Simulation summary

Ba2 Fe1 O9 Sn2 Sr1 in P3m1, trigonal | HSE06 (remark: doubtful: the cell and its end members may not have kept one structure) | enthalpy of mixing ΔH_mix from the P-3m1 end members Sr3FeSn2O9 and Ba3FeSn2O9: 1.829 meV atom⁻¹
K1 Li1 S1 in P63/mmc, hexagonal, (11-20) slab, slab thickness = 10.4 Å | r2SCAN+D3(BJ)-ATM | surface energy γ: 0.65 J/m^2
Mo1 Se8 Ti5 in P-1, triclinic, dopants on nearby sites | PBEsol | electronic DOS in a window of about ±0.4 eV centered on the Fermi energy: 0.558 states/eV per atom | defect pairing energy (negative when pairing is favourable): -0.071 eV
BaRhPd2Ga4 in R-3m, (11-20) surface, 8.5 Å film | r²SCAN | surface energy γ: 0.90 J/m^2
Al1 Cu3 in Pmmn, orthorhombic, gold-on-aluminum substitution, 1 out of 8 | PBEsol | electronic DOS in a window of about ±0.4 eV centered on the Fermi energy: 0.306 states/eV per atom
S5 Se3 Sn3 Zr1 in P3m1, trigonal, nitrogen-on-sulfur substitution (site 3 of 5), 1 out of 15 | optB86b-vdW (remark: doubtful: it includes the strain energy of another functional's geometry) | substitution energy: 1.70 eV
Ni1 O8 Pt3, two-dimensional (2D) nanosheet | LDA | conduction band minimum below the vacuum level: 6.65 eV
La4 Si5 Zn3 in P-6m2, hexagonal, gallium-on-zinc substitution (site 1 of 2), 1 out of 9 | r2SCAN+SOC (remark: doubtful: it includes the strain energy of another functional's geometry) | substitution energy: -0.46 eV